1. tetragonal URh2B2C in I4/mmm, tetragonal: DFT-PBEsol cell parameter a 3.723 Å, unit-cell parameter c 10.27 Å